First-principles data

Q: What does one-shot HSE06 on r2SCAN+rVV10 orbitals and geometries give for an isolated slab with 6 metal-atom layers built from bulk ferroelectric Pca21 ZrO2 in the (010) orientation (polarization along the c axis, 2×1 cell, bare, 1 Zr replaced by Ti per 54 Å² cell, dopants in the second cation layer) (remark: the same calculation in r2SCAN+rVV10 missed its lab check)?
A: The segregation energy relative to the slab center (negative = favorable) is -0.431 eV per Ti.